First-principles data

reaction of adsorbed NH$_{3}$ with adsorbed F to give adsorbed NH$_{2}$ and adsorbed HF on Ir(211) pre-covered with 12.8 F atoms per nm², 1.09 nm² cell | r2SCAN+rVV10//rev-vdW-DF2 (remark: the same calculation in rev-vdW-DF2 missed its lab check on clean surfaces' barriers; it binds differently on the clean surface) | transition-state energy relative to that on the clean surface, both referenced to the gas phase 0.81 eV
elementary step HI* → H* + I* on Cl/Ru(0001) (Cl precoverage 6.9 nm⁻²), 1.02 nm² cell | optB88-vdW//rev-vdW-DF2 (remark: the same calculation in rev-vdW-DF2 missed its lab check on clean surfaces' barriers; the clean surface's value is doubtful) | transition-state energy relative to that on the clean surface, both referenced to the gas phase 0.67 eV
reaction MoH2Cp2* → MoH2(cyclo[CCHCHCHCH])(Cp)* + H* on Mo(110) precovered with 11.4 O per nm², 1.75 nm² cell | r2SCAN+rVV10//rev-vdW-DF2 (remark: the same calculation in rev-vdW-DF2 missed its lab check on clean surfaces' barriers; the layer has a lower arrangement that the search missed; the barrier may be far too high, as the path may not begin at the reactant's lowest pose; it binds differently on the clean surface) | transition-state energy relative to that on the clean surface, both referenced to the gas phase 2.36 eV
the reaction WCl6* + Si* → WCl5* + SiCl* on Si-terminated tetragonal WSi2(112) precovered with 14.5 Si per nm², 1.24 nm² cell | optB88-vdW//rev-vdW-DF2 (remark: the same calculation in rev-vdW-DF2 missed its lab check on clean surfaces' barriers; the surface itself rearranges; the search may have missed a lower arrangement of the layer) | transition-state energy relative to that on the clean surface, both referenced to the gas phase 0.31 eV
cleavage of SiHI$_{2}$* into SiI$_{2}$* and H* on CsCl-structured RuSi(110) with Ru/Si termination and 14.4 preadsorbed F per nm², 0.97 nm² cell | optB88-vdW//rev-vdW-DF2 (remark: the same calculation in rev-vdW-DF2 missed its lab check on clean surfaces' barriers; the layer has a lower arrangement that the search missed; the surface itself rearranges; the layer rearranges into a lower form than its reference; the search may have missed a lower arrangement of the layer; may include a further rebuilding of the surface; the layer is metastable; only an estimate, as no saddle converged) | transition-state energy relative to that on the clean surface, both referenced to the gas phase 1.96 eV
the reaction RhH(CO)4* → Rh(CO)4* + H* on Rh(111) precovered with 6.0 NH per nm², 1.01 nm² cell | rev-vdW-DF2 (remark: this method missed its lab check on clean surfaces' barriers; the layer rearranges into a higher form than its reference, and a lower one may exist; the clean surface's value is doubtful; the top lies below the separated reactants or products) | transition-state energy relative to that on the clean surface, both referenced to the gas phase 0.70 eV
reaction AlH(CH3)2* → Al(CH3)2* + H* on Al-terminated θ-CuAl2(001) precovered with 2.2 Me-amd per nm², 1.83 nm² cell, Me-amd: N,N'-dimethylacetamidinate | optB88-vdW//rev-vdW-DF2 (remark: the same calculation in rev-vdW-DF2 missed its lab check on clean surfaces' barriers; the layer has a lower arrangement that the search missed; the clean surface's cell may differ in width) | transition-state energy relative to that on the clean surface, both referenced to the gas phase -0.45 eV
elementary step PtF$_{6}$* → PtF$_{5}$* + F* on the H-precovered (2.5 per nm²) Si-terminated PtSi(011) surface, axes b < a < c, 1.58 nm² cell | r2SCAN+rVV10//rev-vdW-DF2 (remark: the same calculation in rev-vdW-DF2 missed its lab check on clean surfaces' barriers; the clean surface's value is doubtful; further bonds break past the saddle) | transition-state energy relative to that on the clean surface, both referenced to the gas phase -0.04 eV
elementary step SiCl$_{4}$* → SiCl$_{3}$* + Cl* on the Si-terminated (110) surface of Mo$_{3}$Si at a preadsorbed Si coverage of 5.9 nm⁻², 1.35 nm² cell | RPBE//rev-vdW-DF2 (remark: the clean surface's value is doubtful; it binds differently on the clean surface) | transition-state energy relative to that on the clean surface, both referenced to the gas phase 0.72 eV
Si$_{3}$H$_{8}$* → SiH$_{3}$SiH$_{2}$SiH$_{2}$* + H* step on Si-terminated CoSi$_{2}$(111) at an acetylacetonate (acac) precoverage of 3.4 nm⁻², 1.49 nm² cell, acac: acetylacetonate | RPBE//rev-vdW-DF2 (remark: the layer has a lower arrangement that the search missed; the clean surface's cell may differ in width; the clean surface's value is doubtful; it binds differently on the clean surface) | transition-state energy relative to that on the clean surface, both referenced to the gas phase 2.09 eV
the reaction Ni(iPr-amd)2* → Ni(iPr-amd)* + iPr-amd* on Al/Ni-terminated NiAl(110) precovered with 3.0 C2H5 per nm², 1.64 nm² cell, iPr-amd: N,N'-diisopropylacetamidinate | RPBE//rev-vdW-DF2 (remark: the surface itself rearranges; the clean surface was searched harder than the layer; DFT didn't follow the whole path; it binds differently on the clean surface) | transition-state energy relative to that on the clean surface, both referenced to the gas phase 1.90 eV
reaction Al(C$_{2}$H$_{5}$)$_{3}$* → Al(C$_{2}$H$_{5}$)$_{2}$* + C$_{2}$H$_{5}$* on Al-terminated Al$_{3}$Ta(110) precovered with 2.9 N(CH$_{3}$)$_{2}$ per nm², 1.4 nm² cell | r2SCAN+rVV10//rev-vdW-DF2 (remark: the same calculation in rev-vdW-DF2 missed its lab check on clean surfaces' barriers; the layer rearranges into a higher form than its reference, and a lower one may exist; it binds differently on the clean surface; the clean surface's value is doubtful) | transition-state energy relative to that on the clean surface, both referenced to the gas phase 0.86 eV
reaction Ti(CH3)2Cp2* → Ti(cyclo[CCHCHCHCH])(CH3)2(Cp)* + H* on Si-terminated C54-TiSi2(111) precovered with 8.8 Cl per nm², 1.82 nm² cell | r2SCAN+rVV10//rev-vdW-DF2 (remark: the same calculation in rev-vdW-DF2 missed its lab check on clean surfaces' barriers; the barrier may be far too high, as the path may not begin at the reactant's lowest pose; the surface itself rearranges; counts from the reactant's rearranged layer; the top may be too high, as its layer is in a higher form than the reactant's; may include a further rebuilding of the surface; it binds differently on the clean surface) | transition-state energy relative to that on the clean surface, both referenced to the gas phase 1.82 eV
Si$_{2}$Cl$_{6}$* → SiCl$_{2}$SiCl$_{3}$* + Cl* on a CoSi(100) slab (Co/Si-terminated) with a preadsorbed Cl coverage of 6.8 nm⁻², 1.17 nm² cell | optB88-vdW//rev-vdW-DF2 (remark: the same calculation in rev-vdW-DF2 missed its lab check on clean surfaces' barriers; it binds differently on the clean surface) | transition-state energy relative to that on the clean surface, both referenced to the gas phase 3.43 eV
AlH(CH$_{3}$)$_{2}$* → Al(CH$_{3}$)$_{2}$* + H* on Al/Sc-terminated Al$_{3}$Sc(111) with 2.5 Me-amd per nm², 2.03 nm² cell, Me-amd: N,N'-dimethylacetamidinate | r2SCAN+rVV10//rev-vdW-DF2 (remark: the same calculation in rev-vdW-DF2 missed its lab check on clean surfaces' barriers; the clean surface was searched harder than the layer; the clean surface's cell may differ in width) | transition-state energy relative to that on the clean surface, both referenced to the gas phase -0.06 eV
reaction IrF6* → IrF5* + F* on Si-terminated IrSi(011) (axes b < a < c) precovered with 3.8 N(CH3)2 per nm², 1.57 nm² cell | rev-vdW-DF2 (remark: this method missed its lab check on clean surfaces' barriers; the layer rearranges into a higher form than its reference, and a lower one may exist; the clean surface's value is doubtful) | transition-state energy relative to that on the clean surface, both referenced to the gas phase -0.06 eV
formation of CH$_{3}$* and SiH$_{3}$* from SiH$_{3}$CH$_{3}$* on the Ni/Si-terminated (111) facet of NiSi already carrying 2.6 Si adatoms per nm², 1.16 nm² cell | optB88-vdW//rev-vdW-DF2 (remark: the same calculation in rev-vdW-DF2 missed its lab check on clean surfaces' barriers; the clean surface was searched harder than the layer; it binds differently on the clean surface) | transition-state energy relative to that on the clean surface, both referenced to the gas phase 0.18 eV
reaction AlH3(N(CH3)3)* → AlH2(N(CH3)3)* + H* on Al-terminated Al3Ti(110) precovered with 15.0 F per nm², 1.4 nm² cell | r2SCAN+rVV10//rev-vdW-DF2 (remark: the same calculation in rev-vdW-DF2 missed its lab check on clean surfaces' barriers; the layer has a lower arrangement that the search missed; the barrier may be far too high, as the path may not begin at the reactant's lowest pose; the surface itself rearranges; counts from the reactant's rearranged layer; the top may be too high, as its layer is in a higher form than the reactant's; may include a further rebuilding of the surface; it binds differently on the clean surface) | transition-state energy relative to that on the clean surface, both referenced to the gas phase 1.85 eV